Simulation summary

Compound	Space group	System	Method	Remark	Result
Si(111), with one Br on each top Si atom	-	etch step (*Si)3SiBr + NH3(g) → (*Si)3Si(NH2) + HBr(g) (NH3 replacing Br), 1.15 nm² cell	transition-state theory on HSE06-D3(BJ)//r2SCAN+rVV10 with a CCSD(T) cluster correction	r2SCAN+rVV10 missed its lab check on barriers	log10 of the rate of crossing the barrier in s⁻¹ (from the gas at 1 Torr, per free site, 25 °C) -24.3; log10 of the rate of crossing the barrier in s⁻¹ (from the gas at 1 Torr, per free site, 250 °C) -13.4; log10 of the rate of crossing the barrier in s⁻¹ (from the gas at 1 Torr, per free site, 600 °C) -7.5; log10 of the rate constant of crossing the barrier in s⁻¹ (from the adsorbed state, 25 °C) -17.9
SiO<sub>2</sub> (amorphous, surface OH: 4.1 nm⁻²)	-	band of the antisymmetric Si-C stretch of CH3 bonded to Si (mixed with the skeletal bend at Si bonded to two C and two O; rock of CH3 bonded to Si; one mode per cell) at the reacting site after the step O-H* + SiMe3(OEt) → O-SiMe2(OEt)* + CH4, cell covering 1.5 square nanometres	rev-vdW-DF2	one small patch, and a learned potential made the glass; the product may have lower forms	mean length of the stretching bonds 1.857 Å
HfO<sub>2</sub>(-111) (monoclinic, hydroxylated, 2.3 terminal OH + 2.3 bridging OH + 2.3 H<sub>2</sub>O per nm²)	-	N atom (in C4H12NSi; bonded to 2 C and Si, and to Hf of the surface) of the adsorbed product of the step O-H* + SiH2(NEt2)2 → O-SiH2(NEt2)* + HNEt2, coverage = 0.76/nm2	HSE06 ΔSCF on r2SCAN+rVV10 geometries	its lab check passed, but had no case like this; the product may have lower forms	core-level N 1s binding energy (from the vacuum level of the adsorbate-free surface, calibrated to one measured line) 403.61 eV
hafnium(IV) silicate	I4<sub>1</sub>/amd	Bi at the Hf position, charge 0, spin 1/2, about D2d symmetry, nucleus: Hf with 8 O at 2.10 to 2.29 Å, 3.65 Å from the atom with the most spin, mean of 4 alike	hybrid DFT (HSE06)	the isotropic part lacks core polarization	principal ¹⁷⁷Hf hyperfine value (smallest in size) -4.20 MHz; principal ¹⁷⁷Hf hyperfine value (middle in size) -4.21 MHz; principal ¹⁷⁷Hf hyperfine value (largest in size) -4.68 MHz
O3 adsorbed on Rh(211) precovered with 1.7 hfac per nm²	-	1.78 nm² cell, hfac: hexafluoroacetylacetonate	r2SCAN+rVV10//rev-vdW-DF2	the same calculation in rev-vdW-DF2 missed its lab check on clean surfaces; it may split as it lands; an adsorbed state may be short-lived; the layer has a lower arrangement that the search missed; the search may have missed a lower arrangement of the layer; the slab's lower magnetic state isn't used; the clean surface's cell may differ in width	change in adsorption energy from the clean surface (positive if weaker) 0.09 eV
interstitial H near the Si(001)/Si<sub>2</sub>N<sub>2</sub>O interface	-	depth 2.7 Å in Si (interface 1), bonded to 1 N in charge state +1 and to 1 Si in charge state -1	hybrid DFT (HSE06)	one site in one model	net spin moment (charge state -1) 0.00 μB; length of the H atom's shortest bond, to Si (charge state -1) 1.600 Å; intrinsic atomic orbital (IAO) charge of the H atom (charge state -1) -0.21 e
a Ga dangling bond (backed by three N) near the interface of SiO2 on the polar faces of Al0.25Ga0.75N	-	0.6 Å into the Al0.25Ga0.75N from interface 1, the metal face, (0001), of Al0.25Ga0.75N against SiO2, total charge 0, reaction: among the atoms of Ga• + HF, a step that breaks F-H and forms Al-F and O-H	RPBE	one path at one site in one model; a more direct path may be much lower; an end point may not be fully relaxed; a doubtful saddle; no saddle lies above both ends; more than one step, with one saddle converged; not checked against measurements	energy of the transition state relative to the neutral dangling bond alone and HF in the gas -0.13 eV
SiO2 on Si(001)	-	Si atom (bonded to 1 O at 1.69 Å and 3 Si at 2.35 to 2.36 Å; 1.8 Å from the defect's centre; 0.7 Å into the Si from the interface) at a regular Si-Si bond with added H (charge -1; 0.3 Å into the amorphous SiO2 from the interface) in a stack	r2SCAN ΔSCF on HSE06 geometries	atoms' shifts narrowly missed their lab check; one small model of the interface; the passivant doesn't stay bonded at the defect; the frozen core made Si's shifts 12% too large in test molecules	core-level Si 2p binding-energy shift (relative to the same atom without the defect) -0.41 eV
SiH3N(CH3)2 adsorbed on Si-terminated tetragonal MoSi2(112) precovered with 4.0 PF3 per nm²	-	1.24 nm² cell	r2SCAN+rVV10//rev-vdW-DF2	the same calculation in rev-vdW-DF2 missed its lab check on clean surfaces; the surface itself rearranges; the layer rearranges into a lower form than its reference; an adsorbed state may be short-lived; the layer has a lower arrangement that the search missed; the search may have missed a lower arrangement of the layer	adsorption energy (negative if bound) -0.53 eV
amorphous phase of In-Ga-Zn-O with 1:3:2 cation stoichiometry	-	O atom (neighbours Ga at 1.88 Å (which has 4 O), Zn at 1.99 Å (4 O), Zn at 2.08 Å (5 O), Zn at 2.20 Å (4 O); 2.79 Å from the defect) at an O vacancy (charge 0; the missing O was bonded to 2 In and 2 Zn; nearest metals Zn at 1.4 Å, In at 1.8 Å, Zn at 2.3 Å, In at 3.1 Å and Zn at 3.2 Å), broadened by 1 eV, energy scale aligned to the experimental peak of ZnO	LAK with a full core hole on r2SCAN geometries	such values missed their lab check; a learned potential made the glass	onset of the O K-edge absorption (where the cross-section reaches 0.25 Mb) 532.07 eV; centroid of the O K-edge absorption (over 528 to 548 eV) 538.75 eV; peak energy of the O K-edge absorption (1st of 5 peaks) 533.6 eV; peak energy of the O K-edge absorption (2nd of 5 peaks) 537.8 eV; peak energy of the O K-edge absorption (3rd of 5 peaks) 541.6 eV; peak energy of the O K-edge absorption (4th of 5 peaks) 544.9 eV
amorphous InGaO_x (In/Ga = 2/1)	-	O atom (bonded to 2 In and 1 Ga at 1.82 to 2.07 Å), non-defective cell, melt-quench realization 4	r2SCAN with semicore states	such values missed their lab check; a learned potential made the glass	quadrupole coupling C_Q of ¹⁷O 5.10 MHz
the reaction TiCpCl2* → TiCl2* + (Cp)* on Si-terminated TiSi(210) (axes b < c < a)	-	-	RPBE//rev-vdW-DF2	DFT didn't follow the whole path	activation barrier from the adsorbed reactant 1.11 eV
As<sub>2</sub>Se<sub>3</sub> glass	-	one HF molecule, at rest in the deepest energy well of a single cell, centered 2.96 Å from the closest atom of the undisturbed matrix, with a closest contact of 2.20 Å between H and Se	r2SCAN+rVV10	a learned potential made the glass	harmonic wavenumber of the guest with the glass held still (highest mode) 3290 cm-1; harmonic wavenumber of the guest with the glass held still (2nd highest mode) 620 cm-1; harmonic wavenumber of the guest with the glass held still (3rd highest mode) 590 cm-1; harmonic wavenumber of the guest with the glass held still (4th highest mode) 180 cm-1; harmonic wavenumber of the guest with the glass held still (5th highest mode) 80 cm-1; harmonic wavenumber of the guest with the glass held still (6th highest mode) 60 cm-1
cubic yttrium sesquioxide	-	H interstitial next to Si at the Y position, charge 0, on the Y site with 6 O at 2.28 Å, atom: O with 3 Y at 2.12 to 2.20 Å, 2.5 Å from the defect	HSE06 ΔSCF on r2SCAN geometries	such values missed their lab check	core-level O 1s binding-energy shift (relative to the perfect crystal) -0.69 eV
β-Si<sub>3</sub>N<sub>4</sub>(0001) (6.0 NH<sub>2</sub>/nm², 6.0 NH/nm²)	-	surface N atom (bonded to 2 H and Si, and to Ni of the adsorbate; 0.1 Å below the adsorbate-free surface's top heavy atom; one of 2 alike) beside the adsorbed product of the step N-H* + NiCp2 → N-Ni(C5H5)* + CpH, coverage = 0.67/nm2	HSE06 ΔSCF on r2SCAN+rVV10 geometries	its lab check passed, but had no case like this; the product may have lower forms	core-level N 1s binding energy (from the vacuum level of the adsorbate-free surface, calibrated to one measured line) 402.63 eV; core-level N 1s binding-energy shift (relative to the substrate's own line) 2.20 eV
reaction Ru(CH2CHCHCH2)(PhEt)* + O* → Ru(PhEt)* + CH2CHCHCH2O* on Ru(0001)	-	PhEt: ethylbenzene	harmonic transition-state theory on optB88-vdW//rev-vdW-DF2	the same calculation in rev-vdW-DF2 missed its lab check on barriers; a bond is so stretched that an adsorbate may be little more than its pieces; the barrier may be far too high, as the path may not begin at the reactant's lowest pose; only an estimate, as no saddle converged	log10 of the forward rate constant in s⁻¹ (200 °C, per site at unit coverages) -9.9; log10 of the forward rate constant in s⁻¹ (300 °C, per site at unit coverages) -6.0; log10 of the forward rate constant in s⁻¹ (400 °C, per site at unit coverages) -3.3
gas-phase ligand exchange AlH(CH3)2 + Si(CH3)3(N(CH3)2) → Al(N(CH3)2)(CH3)2 + SiH(CH3)3	-	-	CCSD(T)//ωB97X-D3(BJ)	not checked against measurements	reaction enthalpy at 298 K -41.5 kJ/mol
aqueous cleavage of the Ti-N bond of Ti(OOH)(OH)2-NHTi(OH)3 (a cluster model of titanium nitride in peroxide) by HF2⁻	-	with 3 extra explicit water molecules and 1 M etchant, route where the new group first attaches to the metal	r2SCAN-D4/SMD//B3LYP-D4	this method missed its lab check; no saddle was found, so a constrained structure stands in for it; a structure keeps a stray imaginary mode; includes the metal's uptake of water; the metal may hold too few waters; forms with a further bridge, which can be much lower, were left out	Gibbs energy of the second transition state relative to the separated reactants (Ti-N breaks, 25 °C) -36.3 kJ/mol
GaSb:Si (F-43m, N_Si = 5.5×10²⁰ cm⁻³, 3.12% of Ga sites)	-	non-SOC calculation, ordered array of charge-neutral dopants, undoped r2SCAN+rVV10 cell parameters	TASK on r2SCAN geometries	the same calculation in HSE06 missed its lab check; the sampled k-points may miss some valleys	Fermi level above the valence band edge 1.368 eV; rise of the absorption edge 0.537 eV; optical effective mass of the electrons 0.179 m_e; unscreened plasma energy 2.06 eV
anosovite-type tritantalum pentanitride	-	Se at the N position, 8f Wyckoff site, 3 Ta neighbours, mean distance 2.01 Å	hybrid DFT (HSE06)	a further charge may be stable; this method missed its lab check	highest stable charge 5 e; lowest stable charge 0.00 e
SiH<sub>2</sub>Cl<sub>2</sub>/4H-SiC(11-20) (bare)	-	coverage 0.93 per nm², reacted: split into SiH2Cl (on C and Si) and Cl (on Si), 1 Si-Cl bond opened	RPBE-D3//r2SCAN+rVV10	the same calculation in r2SCAN+rVV10 missed its lab check; other products may be lower	reactive adsorption energy from the gas (negative if exothermic) -2.96 eV
hydroxylated monoclinic ZrO2(001), with 7.5 bridging OH per nm²	-	reaction O-H* + O-HfCl3* → (O)2HfCl2* + HCl (later ligand exchange; following O-H* + HfCl4 → O-HfCl3* + HCl; the grafted Hf is bonded to two O and one OH of the surface), 1.07 nm² cell	r2SCAN+rVV10	this method missed its lab check on barriers; a lower path may exist; the path ends above the lowest product, and the step's own rise may be far lower; the saddle may be that of another motion	overall barrier (largest rise from any state to a later one, desorption included) 2.34 eV
(10-10)-oriented AlN surface, otherwise free of adsorbates	-	reaction OH* + H* → O* + H2(g) (elimination from an adsorbed fragment; the group's H leaves with the other site's H, and its O atom bonds to that site) at two bonded surface atoms (Al-OH and N-H), calculated in a cell of 1.23 square nanometers	HSE06-D3(BJ)//r2SCAN+rVV10	not checked against measurements; its electronic state is in doubt	activation barrier (largest rise from a minimum to a saddle) 5.12 eV; reverse barrier (largest rise from a minimum to a saddle) 0.74 eV
(111) face of bare iridium	-	ordered monolayer of the phosphonic acid C6H7O3P (R-PO(OH)2 → RPO3* + H2, R = phenyl), 3.93 molecules/nm², 2 per cell	r2SCAN+rVV10 on rev-vdW-DF2 geometries	not checked against measurements	work function of the uncoated surface 5.65 eV